Simulation summary

formula; space group; system; functional; elastic strain energy [meV/atom]; average in-plane stress (tensile positive) [GPa]
theta-TaN; P-6m2; +3% biaxial strain in the (0001) plane; SevenNet-0 (machine-learned potential); 33.52; 15.91